Calculated properties

1. H-covered Ge(001)-2×1, with its top layer of Si, band of the wag of SiH2 bonded to two Ge (2 modes per cell) at the reacting site before the step H* + H* → H2(g) (with both atoms from the first of two neighbouring top atoms that aren't dimerised (SiH-H and SiH-H); each site atom also has an outer H), slab model with a cell area of 2.6 nm²: r2SCAN+rVV10 intensity-weighted band centre (harmonic) 660 1/cm, harmonic vibrational frequency upon H-to-D isotopic substitution 497 1/cm
2. OH-terminated amorphous SiO2 (4.1 OH nm⁻²), band of the O-H stretch of hydrogen-bonded OH bonded to Si (one mode per cell) at the reacting site after the step O-H* + O-MoCl4* → (O)2MoCl3* + HCl (earlier: MoCl5 binds at O-H and loses Cl as HCl), slab model with a cell area of 1.5 nm²: r2SCAN+rVV10 (remark: such values missed their lab check in r2SCAN+rVV10; one small patch, and a learned potential made the glass; the product may have lower forms) harmonic wavenumber 3509 1/cm, harmonic vibrational frequency upon H-to-D isotopic substitution 2560 1/cm